DFT results

Task: estimate the r²SCAN result for WBaSe4 (I41/amd) (+1% biaxial strain in the (001) plane).
Answer: average ε∞ 4.903 and long-wavelength index of refraction (isotropic average) 2.214